Compound, Space group, System, Functional, Remark, "Lowest principal value of the migration dipole tensor, P_saddle − ⟨P_ground⟩ with the ground state averaged over its orientations (positive when it dilates the lattice) [eV]", "Middle eigenvalue of ΔP = P_saddle − ⟨P_ground state⟩, with ⟨ ⟩ the average over orientations (positive for lattice expansion) [eV]", "Maximum eigenvalue of the elastic dipole difference P_saddle − ⟨Pgs⟩, with ⟨ ⟩ the average over orientations (positive = expansive) [eV]"
cubic Y2O3, Ia-3, "Ni migration by the interstitial mechanism, path: the lowest for long-range travel, charge 0", HSE, not checked against measurements, -7.6, -4.4, -0.7
theta-Al2O3, -, "interstitial indium (In_i) diffusion, path: the lowest for long-range travel along one line, charge +1", GGA-PBEsol, a rival form or path lies close; not checked against measurements, -26.9, -5.8, 10.7
cubic Sc2O3, Ia-3, "P migration by the interstitial mechanism, path: the lowest for long-range travel, charge -1", r²SCAN, a rival form or path lies close; not checked against measurements, -7.5, 0.2, 15.2
cubic GaP, -, "interstitial silver (Ag_i) diffusion, path: the lowest for long-range travel, charge +1", GGA-PBEsol, a rival form or path lies close; not checked against measurements, -1.3, 3.2, 3.2
ZB GaAs, -, "diffusion of arsenic-site selenium via arsenic vacancies, path: the lowest for long-range travel, charge +2", r²SCAN, the pair may not be bound; a rival form or path lies close; this method missed its lab check, -3.2, 0.4, 15.6
ZrSiO4, I41/amd, "Li migration by the interstitial mechanism, path: the lowest for long-range travel along one line, charge +1", GGA-PBEsol, not checked against measurements, -2.2, -0.9, 1.1
hexagonal GeO2, -, "interstitial fluorine (F_i) diffusion, path: the lowest for long-range travel along one line, charge +1", GGA-PBEsol, a rival form or path lies close; not checked against measurements, -1.5, -0.6, 5.0
zincblende BAs, -, "interstitial argon (Ar_i) diffusion, path: the lowest for long-range travel, charge 0", HSE, not checked against measurements, -4.4, -3.0, 19.6